With rev-vdW-DF2, we obtain for the band of the Si-O stretch of OH bonded to Si (mixed with the bend of OH bonded to Si; motion of the slab's own bonds; the 3rd highest in wavenumber of 3 such; one mode per cell) at the reacting site after the step O-H* + SiPh(OMe)3 → O-SiPh(OMe)2* + MeOH on OH-terminated α-cristobalite SiO<sub>2</sub>(101) with 4.9 single Si-OH groups per nm² (1.6 nm² per periodic cell) (remark: the product may have lower forms) a mean length of the stretching bonds of 1.643 Å.